Calculated properties

γ′-Ni3Al [Pm-3m] by PBEsol+DMFT -> largest long-lived d-shell local moment in the paramagnetic state 0.149 μ_B, largest instantaneous d-electron local moment 0.998 μ_B, mass enhancement factor 1.632